DFT results

At the DFT (r2SCAN) level, hydrogen interstitial (H_i) in amorphous InGaZnO4 (averaged over O sites with 1 In + 3 Zn neighbours) (remark: a learned potential made the glass; not checked against measurements) shows an energy relative to the average O site, charge +1 of -0.15 eV.
According to PBE0-D3(BJ)/SMD//B3LYP-D4, the aqueous cleavage of the Si-N bond of SiF3-N(SiH3)2 (a cluster model of silicon nitride) by HF (6 further explicit waters, etchant at 1 mol/L, associative path) (remark: this method missed its lab check) has a relative Gibbs energy of intermediate 1 (adduct, 25 °C, separated reactants = 0) of -7.9 kJ/mol, a relative free energy of TS2 at 25 °C (Si-O bond formation, separated reactants taken as zero) of 28.1 kJ/mol, a G(INT2, adduct) − G(separated reactants) at 25 °C of 23.8 kJ/mol, a Gibbs free energy of TS3 (2 H transfers) relative to the separated reactants at 25 °C of 22.8 kJ/mol, a G(INT3, adduct) − G(separated reactants) at 25 °C of -17.7 kJ/mol and a fourth transition-state free energy with respect to infinitely separated reactants (hydrogen transfer, 25 °C) of -13.0 kJ/mol.
At the PBEsol ΔSCF on r²SCAN+rVV10 geometries level, a surface O atom (bonded to H and Si, and to B of the adsorbate; donating an H bond to O; 0.1 Å below the adsorbate-free surface's top heavy atom) beside intact adsorbed BCl3 on SiO2(10-10) (α-quartz) hydroxylated with 7.6 vicinal silanols per nm² (adsorbed at an areal density of 0.76/nm²) (remark: its lab check passed, but had no case like this) shows an O 1s core ionization energy (relative to the vacuum level of the surface with no adsorbate, calibrated using one experimental peak) of 539.60 eV and an EB(O 1s) − EB(substrate O 1s) of 1.52 eV.
According to HSE06 on r²SCAN+rVV10 geometries, an AP-stacked CdI2-type ZnCl2 bilayer in the AbC AcB registry (bottom-up stacking notation, uppercase anions) (remark: not checked against measurements) has a VB maximum at 0.22 of the Γ-to-M segment (upper vacuum level set to zero) of -8.752 eV, a layer-resolved VBM weight (layer 1, numbered bottom to top) of 48 %, a layer-resolved VBM weight (layer 2, numbered bottom to top) of 52 %, an energy of the conduction band bottom at the zone centre with the top-side vacuum level set to zero of -2.720 eV, a layer 1 character of the conduction-band minimum (bottom layer = 1) of 50 % and a layer 2 character of the conduction-band minimum (bottom layer = 1) of 50 %.
At the r²SCAN+rVV10 level, polar orthorhombic (Pca21) Hf0.25Zr0.75O2 with Ga on 6.25% of the cation sites and compensating vacancies on 1.56% of the O sites (stress-free, one quasi-random Zr23Hf7Ga2O63 cell, uniform polarization reversal with the polar and spacer layers swapping roles) shows a transition-state cell volume normalised by the number of cation sites of 33.67 Å^3 and a calculated VBM–CBM gap (at the transition state) of 4.13 eV.
At the HISS level, gallium-site iridium in beta-Ga2O3 in C2/m (6-fold O-coordinated Ga site, mean distance 2.00 Å, total magnetic moment 1 μB for q = +1 and 0 μB for q = 0) shows a ΔQ in the one-dimensional configuration coordinate diagram (+1/0) of 1.30 amu^½ Å and a max. atomic displacement, +1/0 of 0.09 angstrom.
According to r²SCAN+rVV10 on rev-vdW-DF2 geometries, an ordered monolayer of the silanetriol C10H7F17O3Si (O-H* + R-Si(OH)3 → O-Si(OH)2R* + H2O, R = 1H,1H,2H,2H-perfluorodecyl) on hydroxylated wurtzite ZnO(0001), with 5.6 bridging OH per nm² (2.77 molecules per nm², 1 per cell) (remark: not checked against measurements; the polar slab has an unscreened field; the silanes aren't cross-linked; protons moved, so the layer isn't quite the equation's product; includes a rearrangement of the surface) has an energy of reaction per attached molecule starting from the unfunctionalised substrate and the gas (negative if downhill) of -2.74 eV.
According to DD-PBE0 on HSE06 geometries, the aluminum-niobium pair (Al_Hf–Nb_Hf) in monoclinic HfO2 (charge -1, spin 1/2, about C1 symmetry, nucleus: Nb with 7 O at 2.02 to 2.25 Å, part of the defect and with the most spin) (remark: transition-metal guests' couplings missed their lab check; much of the isotropic part may be the PAW potential's error; the PAW potential put a test molecule's isotropic part far off; the orbital term is left out, and may be large) has an A_iso(⁹³Nb) of -244 MHz.
According to harmonic transition-state theory on optB88-vdW//rev-vdW-DF2, SiI3N(CH3)2* dissociation to SiI2N(CH3)2* + I* over Si-terminated HfSi(210) (lattice constants b < c < a) (remark: the same calculation in rev-vdW-DF2 missed its lab check on barriers; it probably has a faster way to split; further bonds break past the saddle) has a log10 kb (s⁻¹ per site, unit coverages) at 300 °C of 1.4 and a log10 of the reactive sticking coefficient at 300 °C of 0.0.
At the DFT (r2SCAN) level, the beryllium-magnesium pair (Be_Ga–Mg_Ga) in GaN (net magnetization 1 μB (q = +1), 0 μB (q = 0)) (remark: one charge is never the lowest (negative U); the spin is unsure; one charge would lose its carrier to a band) shows a ΔQ in the one-dimensional configuration coordinate diagram (+1/0) of 1.97 amu^½ Å and a max. atomic displacement, +1/0 of 0.19 angstrom.
According to r²SCAN+rVV10//rev-vdW-DF2, CH2NCH2* dissociation to CH2NCH* + H* at the (111) surface of platinum (remark: not checked against measurements) has a reaction energy at infinite separation of the adsorbed species of -0.14 eV.
At the r²SCAN+rVV10 level, the band of the symmetric C-H stretch of CH3 bonded to N (6 modes per cell) at the reacting site after the step Ti(NMe2)4 → Ti(NMe2)3* + NMe2* on Ru(0001) covered by a quarter monolayer of hcp-hollow O in a (2×2) structure (A_cell = 1.0 nm²) (remark: such values missed their lab check in r2SCAN+rVV10; the product may have lower forms) shows an intensity-weighted centroid of the harmonic frequencies of 2928 1/cm, a Morse-estimated fundamental ν01 of 2797 1/cm and a harmonic frequency with H replaced by D of 2103 1/cm.
According to DFT (r2SCAN), a substrate-free layer, 2.97 nm thick, parallel to the (112) plane of TiAl3 in I4/mmm (D0₂₂ structure, 13 atomic layers) (remark: this method missed its lab check on elements' work functions; magnetic here, unlike the bulk, perhaps spuriously) has a workfunction ϕ of 4.17 eV.
According to r²SCAN with half a core hole, an O atom (neighbours In at 2.08 Å (which has 5 O), In at 2.08 Å (6 O), Zn at 2.15 Å (5 O), In at 2.50 Å (5 O); 3.76 Å from the defect) at an O vacancy (charge 0; the missing O was bonded to 3 In and 1 Ga; nearest metals In at 1.7 Å, In at 2.3 Å, Ga at 2.5 Å, Ga at 2.8 Å and In at 2.8 Å) in amorphous In-Ga-Zn oxide (In:Ga:Zn = 2:3:1) (remark: such values missed their lab check; a learned potential made the glass) has an O K-edge XAS onset shift vs. the same atom in the defect-free structure of -1.27 eV and an O K-edge absorption centroid shift relative to the same atom without the defect of -0.44 eV.
At the ωB97X-D3(BJ) level, the product complex of the gas-phase protolysis Ta((CH3)3CN)(N(CH3)2)3 + H2O2 → Ta((CH3)3CN)(N(CH3)2)2(OOH) + HN(CH3)2 (singlet) shows an entropy difference ΔS vs. free reactants (298 K, 1 bar) of -184.4 J/(mol K) and a Σq_Hirshfeld (atoms of reactant 1) of 0.08 e.
At the r²SCAN with HSE06 band edges level, silicon-site palladium in zircon-type ZrSiO4 (remark: less sure for a partly filled d or f shell; the host's gap may be too narrow) shows a (2-/3-) CTL above the VBM of 4.87 eV and a (2-/3-) CTL below the CBM of 1.58 eV.
According to r²SCAN+rVV10, 4H-SiC(11-20), clean before adsorbing 3.7 O nm⁻² (A = 1.07 nm² per surface cell) (remark: a lower structure may exist; a rebuilt layer, which a real surface needn't reach) has an avg. Bader partial charge prior to modification, surface Si binding 1 added O of 2.79 e, a ⟨q_Bader⟩ after modification, surface Si coordinated by 1 added O of 2.81 e, an avg. Si-C back bond length, surface before modification, intact bonds, surface Si with 1 added O of 1.831 angstrom and a mean d(Si–C) of intact back bonds, post-modification, surface Si with 1 added O of 1.900 angstrom.
At the DFT (r2SCAN) level, an In atom (bonded to 5 O; to 6 O without the defect; 3.38 Å from the defect) at interstitial H (charge -1; as a hydroxyl; nearest metals Ga at 2.5 Å, In at 2.7 Å, Ga at 3.1 Å, In at 3.2 Å and Ga at 3.2 Å) in amorphous ternary oxide containing indium and gallium in a mole ratio of 1 to 2 (remark: not checked against measurements; a learned potential made the glass; the structure isn't a minimum in HSE06; metals trap two of the electrons, and in HSE06 such forms are almost never as stable as charge +1; includes a lasting rearrangement of the glass; without the cell's charged background, about 0.2 eV higher per unit of positive charge; with the core hole its sign may differ) shows an In 1s XPS binding energy shift (initial-state approximation) referenced to the mean of all In sites in the defect-free film of 0.09 eV and an initial-state contribution to the In 1s binding energy shift, referenced to the same atom with no defect present of 0.28 eV.
At the r²SCAN+rVV10//rev-vdW-DF2 level, the reaction SiCl* + H* → HCl* + Si* on Ni-terminated δ-Ni2Si(100) (axes b < a < c) precovered with 15.3 Si per nm² (1.05 nm² cell) (remark: not checked against measurements; the surface itself rearranges) shows a reaction energy at infinite separation of the adsorbed species of 1.17 eV.
According to DFT (r2SCAN), P on Ge's site with added H near the interface of GeO2 on Ge(001) (3.6 Å into the Ge from interface 1) (remark: one site in one model; not checked against measurements) has a H binding energy at fixed charge state q = +1 (free-atom reference, positive = bound) of 1.26 eV, a H binding energy at fixed charge state q = 0 (free-atom reference, positive = bound) of 1.95 eV, a binding energy referenced to a single H atom in vacuum (p-type limit with EF at the Ge VBM, positive for exothermic binding) of 1.60 eV, a hydrogen binding energy referenced to the free atom for a Fermi level in the middle of the germanium band gap (positive when bound) of 1.73 eV and a binding energy relative to an isolated H atom with the Fermi level at the Ge conduction band minimum (positive = bound) of 1.86 eV.
According to DFT (r2SCAN), an O atom (bonded to 2 In and 2 Zn; 3.57 Å from the defect) at interstitial H (charge -1; as a hydroxyl; nearest metals In at 2.6 Å, In at 2.8 Å, In at 2.8 Å, In at 2.8 Å and In at 3.2 Å) in amorphous ternary oxide containing indium and zinc in a mole ratio of 2 to 1 (remark: not checked against measurements; a learned potential made the glass; it may ionize in a larger cell; metals trap two of the electrons, and in HSE06 such forms are almost never as stable as charge +1; includes a lasting rearrangement of the glass; without the cell's charged background, about 0.2 eV higher per unit of positive charge; with the core hole its sign may differ) has an O 1s XPS binding energy shift (initial-state approximation) referenced to the mean of all O sites in the defect-free film of -0.32 eV and an initial-state contribution to the O 1s binding energy shift, referenced to the same atom with no defect present of -0.18 eV.
According to HSE06-D3(BJ)//r²SCAN+rVV10, the etch step *Ga + *AsH2 + HCl(g) → *Ga-Cl + AsH3(g) (HCl turning AsH2 into AsH3; once the site has reacted with 2 HCl) on bare (110) surface of GaAs (1.35 nm² slab model) (remark: not checked against measurements) has a reactant adsorption energy (negative if bound) of -0.55 eV, an energy of reaction for infinitely separated reactants and products of 0.93 eV, a reaction energy ΔE at the most favourable site found (isolated reactants to isolated products) of -0.33 eV and a final-state energy relative to the separated reactants (products still adsorbed) of -0.18 eV.
According to RPBE on r²SCAN geometries, Bi_Ru substitutional defect in amorphous Ru72B28 (mean value over the sites sampled) (remark: not checked against measurements; a learned potential made the glass; other atoms move most in some hops; some hops end in hardly any well; only 1 site gave a value; sites were chosen for an easy hop of the host's atom) has a migration energy for exchange with a neighbouring Ru vacancy of 0.26 eV.
According to r²SCAN+rVV10, a shorted capacitor of wurtzite Al0.67Sc0.33N (0001) between W(110) electrodes (10 cation planes thick, ordered alloy with zigzag chains of the rarer cation, bcc W strained to fit the film, abrupt single-domain model) (remark: not checked against measurements) has a min. principal electrode strain for lattice matching to the film (tensile > 0) of -4.7 % and an electrode ε1 (higher principal value, matched to film, tensile +) of 3.2 %.